First-principles data

1. cubic ScAl (space group Pm-3m, #221), potassium incorporated on the aluminum sublattice, rich limits from the elemental reference phases or the onset of spontaneous vacancy formation, neglecting secondary compound phases: DFT-r2SCAN (remark: not checked against measurements) heat of solution of bulk potassium at the Sc-rich limit 3.51 eV, heat of solution of bulk potassium at the Al-rich limit 4.49 eV
2. cubic HfN (space group Fm-3m, #225), gallium incorporated on the hafnium sublattice, rich limits from the elemental reference phases or the onset of spontaneous vacancy formation, neglecting secondary compound phases: optB86b-vdW on r2SCAN geometries (remark: not checked against measurements) heat of solution of bulk gallium at the Hf-rich limit 4.05 eV, heat of solution of bulk gallium at the N-rich limit 2.39 eV
3. cubic Mo3Si (space group Pm-3n, #223), zirconium incorporated on the silicon sublattice, rich limits from the elemental reference phases or the onset of spontaneous vacancy formation, neglecting secondary compound phases: optB86b-vdW on r2SCAN geometries (remark: not checked against measurements) heat of solution of bulk zirconium at the Mo-rich limit 1.22 eV, heat of solution of bulk zirconium at the Si-rich limit 2.44 eV
4. amorphous phase of GeSe2, one Xe atom, site of lowest insertion energy in one supercell, nearest atom of the unperturbed glass 3.24 Å from its center, tightest contact Xe–Se 3.78 Å: PBE0-D3(BJ) on r2SCAN+rVV10 geometries (remark: not checked against measurements; a learned potential made the glass) E_sol (vs. free gas, < 0 if bound) -0.27 eV
5. cubic CoSi2 (space group Fm-3m, #225), iron interstitial: optB86b-vdW on r2SCAN geometries (remark: not checked against measurements) dissolution energy of Fe, referenced to bulk Fe -0.70 eV
6. added Be atom in a-Ir45Ta55, initially placed in the largest voids and relaxed, averaged over sites: PBEsol on r2SCAN geometries (remark: not checked against measurements; a learned potential made the glass) E_sol (ref. bulk Be) -0.82 eV, E_sol at the saddle point of the easiest hop, referenced to bulk Be 0.49 eV
7. cubic Ni3Si (space group Pm-3m, #221), argon interstitial, minimum-energy configuration, Ar dissolved from the elemental gas: r2SCAN+rVV10 on rescaled r2SCAN geometries (remark: not checked against measurements; the lowest interstitial has a host atom off its site, which may take a high barrier to reach; in the undisturbed crystal it would dissolve less, bind to vacancies more strongly and perhaps move faster; the small cell strains the interstitial, raising its energy) solution energy without ZPE correction 11.86 eV, solution energy with zero-point vibrational energy (ZPVE) evaluated at the r2SCAN level 11.90 eV
8. cubic HfC (space group Fm-3m, #225), iridium incorporated on the hafnium sublattice, rich limits from the elemental reference phases or the onset of spontaneous vacancy formation, neglecting secondary compound phases: RPBE on r2SCAN geometries (remark: not checked against measurements) heat of solution of bulk iridium at the Hf-rich limit 3.55 eV, heat of solution of bulk iridium at the C-rich limit 2.43 eV
9. one Ge atom inserted into a silicon-rich a-SiN:H network containing 13% hydrogen, q = 0, average of the lowest-energy sites of the cells: DD-PBE0 on r2SCAN geometries (remark: not checked against measurements; the glass is a bond-switching model) insertion energy relative to an isolated Ge atom -2.64 eV
10. an extra Ti atom in hydrogenated amorphous silicon nitride (SiN:H) with 20% H, charge 0, mean over cells' lowest sites: PBEsol on r2SCAN geometries (remark: not checked against measurements; the glass is a bond-switching model; this method may prefer other sites) E_sol (ref. bulk Ti) 0.05 eV, insertion energy relative to an isolated Ti atom -5.78 eV
11. tetragonal RuO2 (space group P42/mnm, #136), bound C–vacancy pair, with the vacancy on the O site,, C with 3 Ru neighbors, incl. vacancy formation, μ_C from diamond, μ_O from pure O: PBEsol on rescaled r2SCAN geometries (remark: not checked against measurements; run without spin, though r2SCAN would give the crystal moments) solution energy without ZPE correction 3.87 eV
12. added Co atom in a-Ge2As3Se5, charge state -1, E_F at midgap, averaged over the lowest-energy site of each cell: DFT-r2SCAN (remark: not checked against measurements; a learned potential made the glass; the guest binds to a flaw of the glass in some cells) E_sol (ref. bulk Co) 0.31 eV, insertion energy relative to an isolated Co atom -4.31 eV